Simulation summary

Q: What does vdW-DF-cx give for tetragonal CoPt₂Nb (space group P4/mmm, tetragonal)?
A: The theoretical band gap is 0.00 eV.

Task: estimate the hybrid DFT (HSE06) result for tetragonal AuKSe (space group P4/nmm, tetragonal).
Answer: theoretical band gap 0.47 eV

Task: estimate the GW (G0W0@r2SCAN) result for tetragonal ordered W₀.₇₅Mo₀.₂₅O₃ (space group I4mm, tetragonal) (+2.4% uniaxial strain along [100]).
Answer: theoretical band gap 1.00 eV

Q: What does DFT (r2SCAN) give for monoclinic NbW₂ZrC₄ (space group C2/m, monoclinic) (+0.8% biaxial strain in the (001) plane)?
A: The theoretical band gap is 0.00 eV.